Relaxed structures from a DFT study of interstitial H near the interface of SiO2 on the polar faces of Al0.25Ga0.75N

They can include metastable forms and reference structures, such as a clean host or a free molecule. Learned potentials proposed many of the starting structures, and made any amorphous part.

A periodic cell (Al40Ga118H13N150O146Si66, net moment 1 μB), relaxed in HSE06:
533
Lattice="11.0371 11.4701 0 -11.9201 11.4701 0 0.8757 -0.6175 24.9292" pbc="T T T"
N 2.175 8.809 0.215
N -2.981 7.178 0.483
N -9.171 8.838 0.458
N 4.675 11.222 0.455
N -3.424 18.658 0.478
Ga 4.042 9.384 0.633
N -6.851 11.063 0.604
N -2.069 4.157 0.689
N 3.295 5.731 0.723
N 0.161 6.458 0.693
N -6.054 7.929 0.701
N 5.46 7.876 0.654
N -2.516 15.631 0.698
N 5.798 16.357 0.749
N 2.854 17.186 0.73
N -0.277 17.912 0.72
N 7.776 10.328 0.838
N 1.45 11.856 0.833
N -5.68 16.359 0.754
N -1.098 1.132 0.945
N 1.042 3.397 0.859
N -0.712 9.57 0.86
N -3.688 10.316 0.854
N -10.027 11.887 0.879
N -1.55 12.604 0.942
N -4.691 13.372 0.884
N 6.801 13.38 0.88
N 0.596 14.858 0.865
N -1.155 21.031 0.864
N -7.783 14.169 0.967
N 3.686 14.164 0.954
Ga -3.448 5.405 1.247
Ga 1.93 7.059 1.231
Ga -1.183 7.718 1.233
Ga -7.38 9.299 1.226
Ga -1.622 19.181 1.24
Ga -0.316 4.709 1.331
Ga -4.254 8.507 1.31
Ga 7.197 8.513 1.311
Al 1.088 10.039 1.275
Al -10.416 10.066 1.291
Ga -8.166 12.321 1.328
Ga 3.31 12.309 1.31
Ga -0.761 16.164 1.35
Ga -3.892 16.884 1.251
Ga 1.483 18.504 1.276
Ga -2.453 2.398 1.417
Ga 2.794 3.985 1.435
Al 5.021 6.18 1.388
Al -1.985 10.855 1.445
Al 9.488 10.853 1.441
Ga -5.12 11.551 1.36
Ga 6.347 11.562 1.362
Al 0.162 13.108 1.447
Ga -2.905 13.866 1.419
Ga 2.348 15.443 1.432
Al 4.58 17.638 1.382
Al 0.602 1.657 1.467
Ga -6.006 14.64 1.512
Ga 5.465 14.633 1.502
H 4.054 9.268 2.592
N -3.438 5.45 3.239
N 1.983 7.031 3.248
N -1.199 7.721 3.214
N -7.366 9.228 3.227
N 1.127 9.966 3.206
N -3.879 16.923 3.246
N -1.638 19.189 3.219
N 0.668 21.455 3.209
N 0.635 1.647 3.329
N -0.301 4.697 3.281
N 5.02 6.221 3.299
N -4.313 8.483 3.259
N 7.166 8.482 3.27
N -2.027 10.793 3.316
N 9.444 10.793 3.315
N -5.139 11.557 3.309
N 6.335 11.559 3.312
N -8.186 12.328 3.297
N 3.301 12.317 3.291
N 0.202 13.102 3.316
N -0.743 16.158 3.294
N 4.57 17.687 3.282
N 1.537 18.484 3.262
N 2.816 4.008 3.369
N -2.937 13.876 3.36
N 8.543 13.878 3.359
N -6.003 14.673 3.423
N 5.473 14.673 3.415
N 2.372 15.467 3.366
N 4.146 9.217 3.638
Ga 1.036 3.443 3.947
Ga -2.078 4.215 3.923
Al 3.269 5.761 3.917
Ga 0.174 6.484 3.871
Ga -2.959 7.221 3.893
Al -6.049 7.988 3.866
Ga -0.689 9.5 3.861
Ga -3.812 10.272 3.917
Ga 7.663 10.272 3.93
Ga -6.898 11.021 3.923
Ga -9.963 11.8 3.882
Ga 1.524 11.787 3.881
Ga -1.583 12.592 3.927
Ga 9.89 12.593 3.931
Ga 3.685 14.126 3.949
Ga 0.596 14.899 3.944
Ga -2.522 15.682 3.93
Al -5.59 16.44 3.93
Al 5.885 16.445 3.919
Al 2.826 17.22 3.912
Ga -0.269 17.95 3.879
Ga -3.392 18.691 3.901
Al 1.949 20.23 3.887
Ga -1.132 20.971 3.864
Al 5.486 7.941 3.978
Al 2.351 8.741 3.982
Ga 4.599 11.074 4.016
Ga -4.702 13.34 3.974
Ga 6.781 13.349 3.974
Ga -7.793 14.13 3.953
N 3.24 5.761 5.825
N -2.948 7.246 5.846
N -6.057 8.026 5.777
N -0.699 9.513 5.811
N -9.975 11.811 5.826
N 1.507 11.806 5.829
N -5.585 16.437 5.827
N 5.891 16.442 5.816
N 2.798 17.227 5.814
N 1.969 20.21 5.813
N -1.139 20.982 5.813
N 1.001 3.445 5.878
N -2.03 4.216 5.871
N 0.193 6.449 5.851
N 5.452 7.999 5.864
N 2.383 8.728 5.887
N -3.849 10.307 5.874
N 7.628 10.308 5.889
N -6.875 11.008 5.887
N -1.592 12.582 5.863
N 9.885 12.581 5.866
N -4.72 13.306 5.908
N 6.759 13.31 5.91
N -7.8 14.121 5.892
N 3.678 14.12 5.89
N 0.56 14.911 5.876
N -2.472 15.685 5.876
N -0.246 17.921 5.853
N -3.383 18.715 5.857
N 4.612 11.032 5.958
Al -7.329 9.253 6.447
Ga -2.042 10.78 6.445
Al 1.494 18.453 6.422
Ga 0.623 1.623 6.471
Ga 2.786 3.959 6.458
Al -0.29 4.696 6.453
Ga -3.392 5.464 6.514
Ga 5.022 6.228 6.538
Al 1.926 6.969 6.456
Ga -1.168 7.743 6.458
Ga -4.297 8.506 6.493
Ga 7.203 8.505 6.536
Al 4.155 9.249 6.466
Ga 1.049 10.037 6.482
Ga 9.44 10.781 6.452
Al -5.148 11.555 6.482
Al 6.342 11.564 6.518
Ga -8.215 12.311 6.479
Ga 3.257 12.321 6.507
Ga 0.183 13.09 6.472
Ga -2.929 13.866 6.455
Ga 8.55 13.87 6.457
Ga -6.014 14.652 6.492
Ga 5.461 14.657 6.489
Ga 2.344 15.43 6.454
Al -0.729 16.165 6.452
Ga -3.832 16.933 6.523
Ga 4.577 17.718 6.497
Ga -1.604 19.212 6.463
Ga 0.621 21.503 6.454
N -0.291 4.665 8.337
N -0.73 16.136 8.336
N 1.495 18.432 8.325
N 0.655 1.578 8.414
N 2.815 3.916 8.393
N 1.934 6.949 8.353
N -1.196 7.771 8.405
N -7.294 9.23 8.361
N 4.188 9.23 8.382
N -10.406 10.093 8.419
N 1.067 10.098 8.439
N -2.034 10.766 8.382
N 9.447 10.766 8.389
N -5.154 11.576 8.377
N 6.334 11.58 8.406
N -8.243 12.354 8.433
N 0.214 13.047 8.416
N -2.935 13.854 8.374
N 8.543 13.855 8.376
N -6.048 14.696 8.445
N 5.43 14.698 8.444
N 2.374 15.39 8.389
N -1.634 19.24 8.41
N -3.437 5.443 8.466
N -6.411 6.246 8.491
N 5.067 6.237 8.522
N -4.338 8.48 8.457
N 7.15 8.482 8.492
N 3.232 12.359 8.455
N -3.878 16.914 8.476
Ga 0.116 6.459 8.943
Ga 2.388 8.76 8.913
Al -7.797 14.145 8.939
Al 3.68 14.15 8.944
Ga -0.316 17.931 8.937
Ga 1.947 20.232 8.91
Ga 1.037 3.389 9.036
Ga -2.057 4.164 9.015
Ga 3.284 5.674 9.047
Ga -3.814 10.281 8.995
Ga 7.672 10.284 9.02
Ga -6.911 11.039 9.017
Ga 4.569 11.041 9.031
Al -9.96 11.839 9.041
Ga -1.604 12.57 8.969
Ga 9.874 12.572 8.972
Ga -4.705 13.377 9.018
Ga 6.775 13.384 9.03
Ga 0.596 14.86 9.033
Ga -2.497 15.633 9.017
Ga 2.842 17.154 9.023
Ga -2.96 7.239 9.1
Al -6.049 8.007 9.143
Ga -0.7 9.536 9.081
Al 1.517 11.842 9.059
Al -5.591 16.416 9.148
Al 5.884 16.422 9.132
Ga -3.393 18.706 9.118
Ga -1.135 21.007 9.077
Al 5.432 8.004 9.162
N 2.364 8.685 10.845
N -7.829 14.194 10.776
N 3.649 14.198 10.777
N 1.924 20.159 10.847
N -2.041 4.104 10.925
N 0.156 6.486 10.864
N -3.779 10.29 10.912
N 7.703 10.292 10.934
N -1.615 12.584 10.872
N 9.862 12.586 10.874
N -2.482 15.574 10.927
N -0.279 17.955 10.861
N 0.994 3.307 10.981
N 3.207 5.718 11.027
N -2.94 7.24 11.039
N -6.943 11.021 11.005
N 4.536 11.022 11.02
N -9.927 11.857 10.992
N 1.554 11.857 11.007
N -4.661 13.382 10.965
N 6.818 13.387 10.977
N 0.554 14.778 10.978
N 2.767 17.194 11.005
N -6.131 8.08 11.133
N -0.648 9.577 11.077
N -5.601 16.398 11.107
N 5.876 16.403 11.094
N -3.376 18.71 11.056
N -1.086 21.049 11.077
Al 1.878 6.951 11.16
N 5.35 8.075 11.152
Al 1.441 18.424 11.163
Ga -0.279 4.671 11.522
Ga -2.042 10.83 11.537
Ga 9.442 10.832 11.543
Ga -5.122 11.581 11.508
Ga 6.356 11.584 11.523
Ga -8.118 12.465 11.477
Ga 3.365 12.47 11.496
Al -2.894 13.836 11.543
Al 8.586 13.84 11.55
Ga -0.718 16.14 11.52
Al 0.55 1.537 11.552
Al -7.53 9.334 11.647
Al 3.945 9.329 11.649
Ga -10.296 10.049 11.563
Ga 1.181 10.044 11.566
Al 0.109 13.009 11.555
Ga -6.094 14.547 11.576
Ga 5.382 14.553 11.573
Ga 2.31 15.364 11.641
Ga 2.75 3.887 11.652
Ga -3.315 5.406 11.656
Ga -1.145 7.736 11.737
Ga -4.256 8.54 11.673
Ga 7.225 8.54 11.69
Ga -3.755 16.873 11.665
Ga -1.578 19.206 11.741
Ga 4.976 6.214 11.808
Ga 4.534 17.689 11.788
O -6.831 13.468 13.031
O 4.626 13.455 13.026
O -8.784 9.736 13.103
O 2.675 9.709 13.096
O 0.234 0.936 13.165
H 2.797 3.768 13.175
O -0.21 12.421 13.169
O -2.61 13.602 13.234
O 8.883 13.606 13.239
H 2.36 15.258 13.164
O -0.102 5.149 13.257
H -0.943 7.849 13.256
O -4.989 11.391 13.276
O 6.498 11.408 13.292
O -0.547 16.609 13.257
H -1.361 19.32 13.259
O -2.789 5.242 13.372
O -3.949 8.915 13.44
O -3.234 16.721 13.382
O 7.527 8.922 13.456
O 4.974 6.056 13.637
O 4.525 17.538 13.615
O -2.399 11.041 13.71
O 9.08 11.044 13.737
Si -1.627 12.551 13.942
Si 9.86 12.551 13.949
Si -3.981 10.407 14.021
Si 7.496 10.414 14.039
Si -1.403 5.238 14.186
Si -1.846 16.701 14.19
Si -6.712 13.743 14.642
Si 4.751 13.742 14.635
O 2.807 19.167 14.647
O 3.274 7.696 14.676
Si -8.476 9.281 14.682
Si 2.986 9.271 14.677
O -5.543 14.884 14.797
O 5.919 14.887 14.768
O -7.086 10.035 14.93
O 4.358 10.065 14.908
Si 4.14 6.353 14.981
Si 3.679 17.828 14.953
O -8.192 14.173 15.135
O 3.275 14.176 15.134
O -1.31 4.009 15.224
O -1.413 6.554 15.166
O -1.768 15.465 15.221
O 2.541 16.69 15.206
O -1.834 18.011 15.178
O 3.003 5.218 15.251
O -0.84 1.463 15.48
O -4.553 10.477 15.543
O -1.302 12.921 15.478
O 6.901 10.471 15.555
O -6.31 12.481 15.551
O 5.163 12.491 15.555
O 1.159 3.234 15.7
O 0.703 14.693 15.664
Si 2.696 3.735 15.823
O 1.83 9.546 15.773
O -9.6 9.57 15.809
Si 5.357 10.92 15.843
Si 2.231 15.215 15.795
O -3.754 5.586 15.88
Si -6.095 10.916 15.851
O -4.171 17.047 15.91
Si -0.408 2.953 16.009
Si -0.859 14.411 16
Si -4.798 15.534 16.089
Si 6.662 15.542 16.06
O -6.458 6.564 16.324
Si -2.562 6.662 16.277
Si -2.977 18.127 16.294
O 5.048 6.559 16.35
O -2.885 8.253 16.52
O 8.636 8.254 16.523
O -0.619 9.654 16.61
O -1.006 21.124 16.637
O 7.687 14.486 16.723
O -3.781 14.471 16.754
Si 0.909 9.383 17.112
O 5.471 15.731 17.145
O -5.985 15.726 17.177
Si 0.522 20.878 17.153
Si -2.052 9.387 17.34
Si 9.47 9.388 17.342
O 4.869 10.569 17.333
O 3.004 3.756 17.388
O -6.557 10.577 17.353
O 2.511 15.272 17.361
O -0.867 3.05 17.571
O -2.914 10.732 17.638
O 8.608 10.738 17.614
O -1.292 14.512 17.569
Si 5.585 5.75 17.685
O -2.042 6.166 17.728
Si 5.125 17.226 17.655
O 1.008 7.918 17.846
O -2.461 17.644 17.751
O 0.64 19.423 17.902
Si -2.425 2.966 18.062
Si -2.842 14.425 18.084
O 1.378 10.53 18.177
O -10.062 10.552 18.228
O -4.585 6.272 18.481
O 6.914 6.264 18.516
Si 3.116 4.597 18.739
O 4.376 5.621 18.739
Si 2.66 16.084 18.724
O 3.923 17.101 18.716
O -1.625 8.908 18.83
O -2.044 20.388 18.842
O 1.799 5.523 18.906
Si -3.076 5.772 18.91
Si -6.551 11.028 18.903
Si 4.918 11.004 18.886
Si 8.017 11.505 18.936
O -3.026 13.048 18.885
O 8.412 13.055 18.851
Si -3.489 17.238 18.933
Si -3.464 11.507 18.973
O 1.361 17.018 18.952
O -2.917 4.16 19.055
O 6.447 11.381 19.144
O -7.453 12.368 19.089
O 4.033 12.35 19.1
O -3.325 15.627 19.074
Si 1.333 7.043 19.2
O -5.036 11.437 19.201
Si 0.943 18.548 19.259
Si 1.208 11.092 19.699
O 3.357 3.429 19.819
O -7.039 9.746 19.787
O 4.44 9.71 19.762
Si -10.243 11.093 19.76
O 2.91 14.895 19.772
O 2.573 7.801 19.897
O 1.636 12.635 19.913
O 2.104 1.163 19.99
Si 3.114 13.32 20.038
O 2.185 19.27 19.992
O -0.317 10.873 20.145
Si -8.338 13.323 20.075
O 0.065 6.862 20.213
Si -1.54 9.83 20.168
Si 9.944 9.853 20.171
O 8.647 10.79 20.247
O 11.18 10.879 20.178
O -2.6 6.497 20.266
O -2.841 10.763 20.272
O -3.002 17.96 20.29
O -0.336 18.396 20.262
Si 3.225 9.077 20.633
Si -8.21 9.098 20.707
O 2.116 10.244 20.722
O -9.358 10.231 20.796
Si -1.307 7.111 21.029
Si -1.727 18.614 21.046
O -1.425 8.705 21.3
O -1.898 20.204 21.314
O -7.545 13.357 21.477
O 3.861 13.385 21.464
O 5.36 11.264 22.009
O -6.148 11.196 22.11
O -7.838 8.645 22.228
O 3.537 8.593 22.156
O -1.411 6.443 22.534
Si 4.772 12.653 22.55
Si -6.658 12.629 22.591
O -1.789 17.969 22.563
O 1.359 7.336 23.109
O -5.328 8.636 23.186
O 4.914 15.674 23.234
O -0.007 4.275 23.287
O 2.747 4.772 23.344
O -5.43 13.376 23.35
O 5.97 13.409 23.348
O -6.609 15.549 23.297
O -0.45 15.77 23.298
O -4.488 17.75 23.286
O 1.126 18.79 23.269
O -1.256 1.9 23.398
O -2.703 4.069 23.389
O -4.077 6.258 23.41
Si 2.509 8.4 23.414
O -1.728 13.403 23.394
O -3.143 15.593 23.41
O 2.319 16.179 23.356
O 1.562 0.873 23.522
O 4.768 6.537 23.464
O 5.931 8.712 23.455
O 1.917 9.922 23.535
Ga -5.452 10.375 23.544
Ga 6.113 10.522 23.45
O 7.87 10.912 23.459
O 1.092 12.412 23.549
O -2.732 8.336 23.566
O 8.671 8.335 23.556
O -1.138 10.36 23.637
O -3.711 10.906 23.593
O 4.239 18.087 23.56
Si 2.278 19.85 23.556
Ga 1.158 5.599 23.656
Si -2.521 6.752 23.671
O -9.427 9.873 23.683
O 10.396 10.307 23.68
O 3.665 12.121 23.676
O -7.783 12.161 23.741
Ga -4.901 15.152 23.736
Ga 6.572 15.178 23.727
Ga 0.759 17.047 23.694
Si -2.947 18.224 23.665
Si -1.267 3.448 23.801
Si 4.213 5.063 23.849
Si 6.193 7.197 23.823
Si -1.712 14.945 23.812
Ga -0.179 0.576 23.896
Si -5.324 7.234 23.856
Ga -0.651 12.076 23.891
Si 3.768 16.552 23.859
Si 8.902 9.846 24.004
Si -2.606 9.857 24.015
Si 2.254 11.427 24.003
Si -9.178 11.424 24.05
H 1.947 2.755 24.765
H 0.102 9.057 24.77
H -3.853 12.723 24.789
H 7.648 12.736 24.786
H 1.497 14.218 24.77
H -0.332 20.517 24.775
H -6.832 13.59 24.883
H 4.654 13.569 24.87
